Computed values

Formula & Symmetry & Case & Functional & Remark & Result \\
\hline
Mo2C (molybdenum hemicarbide) & Pbcn & manganese substitutional on molybdenum & DFT (r2SCAN) & not checked against measurements & heat of solution of manganese (references: bulk Mn and bulk Mo) 0.26 eV \\
RuSi (ruthenium monosilicide) & Pm-3m & [110] compression with full transverse and shear relaxation & DFT-PBEsol & past the first instability in r2SCAN & true compressive stress at 10% compression 37.0 GPa; true compressive stress at 12% compression 41.2 GPa; true compressive stress at 12.9% compression 41.3 GPa; true compressive stress at 14% compression 41.0 GPa; true compressive stress at 16% compression 36.7 GPa \\
bare anatase TiO2(101) & - & ordered monolayer of the thiol C6H5F9S (R-SH → RS* + H*, R = 1H,1H,2H,2H-perfluorohexyl, H* on a surface anion) & rev-vdW-DF2 & not checked against measurements; a small difference, which magnifies errors; at one density or more, protons moved, so the layer isn't quite the equation's product & incremental reaction energy per added molecule (2.07 → 2.58 nm⁻², negative if exothermic) -1.3 eV; incremental reaction energy per added molecule (2.58 → 3.45 nm⁻², negative if exothermic) -1.1 eV \\
gaseous PO2I & - & name: iododioxophosphorus & binary-encounter-Bethe (BEB) theory on G0W0 levels//ωB97X-D3(BJ) & not checked against measurements & total electron-impact ionization cross section Q_ion(12 eV) 0.177 Å²; total electron-impact ionization cross section Q_ion(15 eV) 1.28 Å²; total electron-impact ionization cross section Q_ion(20 eV) 3.59 Å²; total electron-impact ionization cross section Q_ion(30 eV) 6.84 Å²; total electron-impact ionization cross section Q_ion(50 eV) 9.53 Å²; total electron-impact ionization cross section Q_ion(70 eV) 10.1 Å² \\
amorphous In-Ga-Zn-O (In:Ga:Zn = 2:1:3) & - & O atom (neighbours Zn at 2.08 Å (which has 4 O), In at 2.11 Å (4 O), In at 2.11 Å (5 O), In at 2.35 Å (6 O); 1.98 Å from the defect) at an O vacancy (charge +2; the missing O was bonded to 2 In and 2 Zn; nearest metals Zn at 2.1 Å, In at 2.3 Å, In at 2.3 Å, Zn at 2.4 Å and Zn at 3.5 Å) & DFT (r2SCAN) & such values missed their lab check; a learned potential made the glass & ¹⁷O quadrupolar coupling constant C_Q 2.22 MHz; quadrupole asymmetry parameter η 0.79 \\
substitutional N on an O site with added H near the amorphous HfO2/amorphous In3GaZn2O8 interface & - & in the amorphous In3GaZn2O8, 0.5 Å away from interface 1 & DFT (r2SCAN) & one site in one model; not checked against measurements & H binding energy at fixed charge state q = 0 (free-atom reference, positive = bound) 4.58 eV \\
Sn-substituted Pca2₁ Hf0.5Zr0.5O2, 6.25% of cation sites & - & (111) layer under equibiaxial strain of -2%, one Hf15Zr15Sn2O64 special quasi-random cell, domain-wall-free switching with interchange of spacer and polar sublayers & DFT (LDA) & the same calculation in r2SCAN+rVV10 missed its lab check; real films switch at far lower fields & E_c,int from the path's maximum slope, forward direction 11.7 MV/cm; backward-switching intrinsic E_c, from the steepest gradient of the energy–polarization path 11.4 MV/cm \\
hydroxylated α-Al2O3(1-102), with 4.1 terminal OH and 4.1 bridging OH per nm², after adsorbing 4.9 HCl per nm² & - & removal of one surface atom as H2O(g), 1.22 nm² cell & RPBE//r2SCAN+rVV10 & not checked against measurements; an upper bound; the starting surface has a lower form & energy cost of removal at the easiest site found, with any ligands abstracted from the surface 0.61 eV \\
amorphous ternary oxide containing gallium and zinc in a mole ratio of 1 to 1 & - & Ga atom (bonded to 4 O; 3.87 Å from the defect) at interstitial H (charge -1; as a hydroxyl; nearest metals Zn at 2.4 Å, Zn at 2.5 Å, Ga at 2.6 Å, Ga at 2.7 Å and Zn at 2.7 Å) & DFT (r2SCAN) & such values missed their lab check; a learned potential made the glass; metals trap two of the electrons; includes a lasting rearrangement of the glass & ⁷¹Ga C_Q 20.6 MHz; quadrupole asymmetry parameter η 0.86 \\
initially bare W(110), after adsorbing 3.5 S per nm² & - & reaction H2S(g) → S(surface) + H2(g), 0.85 nm² cell & rev-vdW-DF2//r2SCAN+rVV10 & r2SCAN+rVV10 missed its lab check & cumulative average reaction energy up to this coverage, starting from zero -3.16 eV \\
reaction IrCp(CO)2* → IrCp(CO)* + CO* on Ir(111) precovered with 5.0 O per nm² & - & surface cell area 1.61 nm² & harmonic transition-state theory on optB88-vdW//rev-vdW-DF2 & the same calculation in rev-vdW-DF2 missed its lab check on clean surfaces' barriers; may be too fast, as any rise to the separated fragments isn't counted & log10 of the reactive sticking probability at 300 °C, assuming no blocking by the layer 0.0 \\
N-vacancy defect near the interface between Al2SiO5 and GaN(0001) & - & 4.1 Å into the GaN from interface 1, the Ga face, (0001), of GaN against Al2SiO5, total charge +2, reaction: H in the N vacancy → the vacancy + H on a nearby anion & HISS + transition-state theory with a kT/h prefactor & one path at one site in one model; not checked against measurements & order of magnitude, log10(k/s⁻¹), of the forward rate with zero-point vibrational energy correction at 125 °C -19.1; order of magnitude, log10(k/s⁻¹), of the forward rate with zero-point vibrational energy correction at 400 °C -5.8; base-10 logarithm of the reverse rate constant (s⁻¹) including zero-point energy at 125 °C -5.6; base-10 logarithm of the reverse rate constant (s⁻¹) including zero-point energy at 400 °C 2.2 \\
non-crystalline WO3 & - & reaction W-O + H2S → W-SH + H-O of one molecule with one W-O bond, at one 1.7 Å bond picked for a low transition state, with the attacked W bonded to 4 O, and the leaving O to 1 W & PBE0-D3(BJ) on r2SCAN+rVV10 geometries & barely checked against measurements; a learned potential made the glass; other bonds change too; its cells are open ones, with large voids; probably about 0.2 eV too low, to judge by coupled cluster on molecules; the search is unsure in glasses with a metal; includes the molecule's move from another atom, where it may react more easily; the attacked bond doesn't fully break & activation energy relative to the molecule's lowest-energy state next to the bond 0.59 eV \\
attack of F⁻(aq) that cleaves the Zr–O linkage in ZrF3–OSi(OH)3 (a molecular model of zirconium silicate) & - & microsolvated by 3 extra waters, 1 mol/L etchant, metal binds the entering ligand first & LC-ωPBE-D3(BJ)/SMD//B3LYP-D4 & this method missed its lab check; rough, as its top isn't a saddle; the metal has fewer neighbors than in many solids, so may react far more easily than its film; the metal may hold too few waters; ωB97M-V's barriers on metals are below measured ones; forms with a further bridge, which can be much lower, were left out & ΔG‡ at 25 °C (maximum rise in G from the reactants or any prior minimum) 50.7 kJ/mol; log10 of the Eyring rate constant per bond (s⁻¹) at 25 °C and 1 M etchant 3.9 \\
restructured a-Si3N4 with NH2 and NH & - & one impact of a neutral 50 eV Ar atom, incidence at 75° to the normal, projectile path 0.93 Å from H 0.8 Å under the surface top and 1.55 Å from N 1.4 Å under the surface top, 0 K slab, depths from the highest atom of the host, negative above it & r2SCAN molecular dynamics & one trajectory, not a mean; a learned potential made the glass & change in potential energy ΔU at t = 176.7 fs 3.67 eV \\
L10 TiAl(101) / 2.9 O atoms per nm² / L10 TiAl(101) junction & - & from bottom to top, no twist between close-packed directions, aligned leads & DFT (r2SCAN) & an idealized interface & d_min(O-Al) 1.95 Å; d_min(O-Ti) 2.02 Å \\
orthorhombic Sb2Se3 & Pnma & Cd on Sb's site, on the 4c site with 6 Se neighbours at a mean 2.95 Å & DD-RSH-CAM & this method missed its lab check & most positive stable charge 1 e; lowest charge state that is stable -1 e \\
tetragonal (P42/nmc) ZrO2 with Al on 3.12% of the cation sites and V on 3.12% of the cation sites & - & stress-free, one quasi-random Zr30AlVO64 cell & r2SCAN+rVV10 & - & V/N_cation 33.45 Å³ \\
Ti5Si3 (pentatitanium trisilicide) & P6_3/mcm & vacancy-mediated migration of yttrium, substitutional on the Ti site, paired with a Ti vacancy, chemical potentials limited by the elemental phases or spontaneous vacancy formation, competing compounds neglected & PBEsol on r2SCAN geometries & the same calculation in r2SCAN missed its lab check; an upper bound; diffusion in real samples may be far faster & Ti-rich activation energy for diffusion via equilibrium vacancies 5.74 eV; Si-rich activation energy for diffusion via equilibrium vacancies 4.40 eV \\
α-cristobalite SiO2(101) with 4.9 single Si-OH groups per nm² & - & reaction O-H* + CrO2Cl2 → O-CrO2Cl* + HCl (first ligand exchange), 1.63 nm² surface cell & RPBE//r2SCAN+rVV10 & r2SCAN+rVV10 missed its lab check on barriers & activation barrier from the adsorbed state 0.88 eV; transition state energy with respect to the isolated reactants 1.05 eV; reverse barrier from the adsorbed products 0.57 eV; E_a,overall incl. desorption (largest energy increase from any state to a later one) 1.05 eV \\
ZnSe (F-43m) with As on 3.12% of the Se sites (6.9×10²⁰ cm⁻³) & - & periodic array of neutral dopants, at the undoped r2SCAN lattice, no spin-orbit coupling & LAK on r2SCAN geometries & not checked against measurements & spectral weight of the unfolded band at the Fermi surface 61 %; As-derived fraction of the band at the Fermi level E_F 17 %; projected weight of the undoped band on the atom to be replaced, at the Fermi surface 2.4 % \\
TiN(111) with a full layer of O where the next N would be and H on 1/3 of those O & - & band of the symmetric Ti-O stretch of O bonded to three Ti (mixed with the symmetric Ti-O stretch of OH bonded to three Ti; the higher in wavenumber of 2 such; one mode per cell), cell area 0.9 nm² & DFT-PBEsol & an idealized termination & average interatomic distance in the bonds that stretch 1.971 Å \\
single Zr atom on suspended single-layer 1T-PtS2 with one V_S in the top face & - & - & HSE06+rVV10 on r2SCAN+rVV10 geometries & the same calculation in r2SCAN+rVV10 missed its lab check & ΔE_TS for atom permeation, referenced to the gas-phase atom -4.63 eV; energy at the top of the pass-through path measured from the adatom state on the pristine monolayer 1.23 eV \\
substitutional Se on the S site in a freestanding puckered GeS monolayer & - & - & hybrid DFT (HSE06) & such sites, shapes and spins missed their lab check & M_tot (spin only, q = 0) 0.0 Bohr magnetons; nearest-neighbour Se–Ge distance in charge state 0 2.54 Å; Se Bader charge, charge state 0 -0.73 e; M_tot (spin only, q = -1) 1 Bohr magnetons; nearest-neighbour Se–Ge distance in charge state -1 2.49 Å; Se Bader charge, charge state -1 -0.75 e \\
non-crystalline GeSe & - & reaction Ge-Ge + HF → Ge-F + H-Ge of one molecule with one Ge-Ge bond, at one 2.5 Å bond picked for a low product, with the attacked Ge bonded to 3 Se and 1 Ge, and the leaving Ge to 4 Ge at angles of 82°, 107° and 112° to the bond & PBE0-D3(BJ) on r2SCAN+rVV10 geometries & not checked against measurements; a learned potential made the glass & initial-state energy (molecule next to the bond) referenced to the free gas and the bare glass 0.15 eV \\
an antiparallel bilayer of CdI2-type ZnBr2 on HfSe2 in AbC AcB stacking & - & sites lettered from the bottom, anions in capitals, strained to a common lattice & rev-vdW-DF2 & not checked against measurements & dipole potential step (upper vacuum relative to lower vacuum) 119.8 mV; interlayer shear mode frequency in the rigid-layer approximation 14.1 cm-1; rigid-layer breathing mode frequency 28.4 cm-1 \\
single Co adatom on Cu(111) with Zn in a quarter of its top layer & - & - & r2SCAN+rVV10 & this method missed its lab check on metal adatoms; the added element's arrangement is assumed & E_ad, free-atom reference (negative for exothermic adsorption) -3.100 eV \\
a-InGaZnO4 obtained at a quenching rate of 270 K ps⁻¹ & - & Ga atom (bonded to 5 O; 3.55 Å from the defect) at interstitial H (charge +1; as a hydroxyl; nearest metals Ga at 2.4 Å, Zn at 2.5 Å, Ga at 3.2 Å, Ga at 3.3 Å and In at 3.4 Å) & DFT (r2SCAN) & such values missed their lab check; a learned potential made the glass & ⁷¹Ga C_Q 11.4 MHz; quadrupole asymmetry parameter η 0.19 \\
gaseous Se(CF3)2 & - & name: bis(trifluoromethyl)selenium & binary-encounter-Bethe (BEB) theory on G0W0 levels//ωB97X-D3(BJ) & this method missed its lab check & total electron ionization (EI) cross-section maximum 13.2 Å² \\
*NH3 → *NH2 + *H on Mo(321) predosed with chlorine to 7.2 atoms nm⁻² & - & surface cell area 1.11 nm² & rev-vdW-DF2 & not checked against measurements & ΔE_rxn (species adsorbed separately) -0.72 eV \\
rearranged form of bare monoclinic ZrO2(001), after adsorbing 5.6 HF per nm² & - & removal of one surface atom as ZrF4(g), 1.07 nm² cell & RPBE//r2SCAN+rVV10 & not checked against measurements; a rebuilt layer, which a real surface needn't reach; an upper bound & energy cost of removal at the easiest site found, with any ligands abstracted from the surface 2.31 eV \\
V_O near an interface of HfO2/SiO2/Si(110) & - & 0.4 Å into the amorphous SiO2 from interface 3, the second interface of SiO2 with HfO2, total charge 0, reaction: Si-Si + H2 → Si-H + H-Si & RPBE & one path at one site in one model; not checked against measurements & E_TS − E_FS 2.30 eV \\